DFT results

Compound & Space group & Functional & Density [g/cm³] & Energy above competing phases [meV/atom] \\
\hline
Sm3MnGaS7 & P63 & DFT-r2SCAN & 5.11 & -5 \\